## monoclinic AgBiCd (C2/m), with the lattice vectors of AgZnBi
MACE-MPA-0 (machine-learned potential) results
remark: without LO-TO splitting
maximum zone-center phonon frequency (no LO-TO splitting): 164 cm⁻¹

## hexagonal ScTi5 (P-62m)
PBEsol results
remark: without LO-TO splitting
maximum zone-center phonon frequency (no LO-TO splitting): 276 cm⁻¹

## tetragonal NiSn4 (I4/mmm)
r2SCAN results
cell volume per atom: 23.7 Å^3/atom

## Al2S3 (Cc)
HSE06 results
computed band gap: 4.01 eV
experiment: Al2S3 (P61): band gap = 4.1 eV